Calculated properties

At the PBEsol on HSE06 geometries level, an O vacancy with added F (charge +1; 0.1 Å into the amorphous Al2O3 from the interface; nearest its centre are F at 0.0 Å, Al at 1.9 Å and Hf at 2.1 Å) in a stack of a-HfO2-coated a-Al2O3 (remark: atoms' shifts narrowly missed their lab check; one small model of the interface; includes a wider rearrangement of the stack; atoms move off their sites) shows an initial-state Al 2p BE shift due to the defect for the atom with the lower of 2 distinct values 3.3 Å from its center of -0.08 eV, a defect-induced Al 2p core-level binding energy shift (initial-state approximation, single atom at 3.3 Å from the defect centre, higher-valued of 2 groups there) of 0.04 eV and an O 1s ΔBE due to the defect (initial state, single atom, r = 3.3 Å from the defect centre) of 0.09 eV.